First-principles data

At the r2SCAN with HSE06 band edges level, CdTi on amorphous Al2O3 (remark: a learned potential made the glass; doubtful) shows a p-type SBH of 4.66 eV. At the r2SCAN level, the Hf/Si(001) contact shows an interfacial energy γ of -1.10 J m-2.